With DFT-r2SCAN, we obtain for orthorhombic magnesium lead tin selenide (MgPb2Sn2Se5) (Imm2) (remark: doubtful: the gap is so narrow that the bands may be inverted) a me* of 0.19 m0.
Calculations on orthorhombic MgGeAsP (I212121) with DFT (LDA) (remark: doubtful) yield a me* of 0.25 m0.
With LDA+U, we obtain for ScNaNbVO7 (P1) (remark: doubtful) a me* of 3.01 m0.
Calculations on monoclinic Cu4C4N4Se3S (Cm) with DFT-PBEsol (remark: doubtful) yield a me* of 0.48 m0.
With DFT-PBEsol, we obtain for Rb2Cd2OSeS (P-1) a me* of 0.21 m0.
Calculations on monoclinic HfZrCl4Br4 (P2) with DFT-r2SCAN (remark: doubtful) yield a me* of 3.87 m0.
Calculations on LiCdI3 (C2/m) with r²SCAN+D3(BJ) yield a me* of 0.37 m0.
Calculations on tetragonal Ga2SiTe (I-42d) with vdW-DF-C09 (remark: doubtful) yield a me* of 0.16 m0.
With LAK, we obtain for monoclinic ZnScAlSnN4 (Pm) a me* of 0.22 m0.
Calculations on orthorhombic BeZnGe2N4 (Ama2) with DFT-r2SCAN yield a me* of 0.23 m0.
With rVV10, we obtain for a two-dimensional (2D) nanosheet of monoclinic MgBrAt (C2/m) (1 layer thick) a me* of 0.25 m0.
Calculations on a two-dimensional (2D) nanosheet of monoclinic Zr3S2Se4 (C2/m) (1 layer thick) with rVV10 (remark: doubtful) yield a me* of 0.41 m0.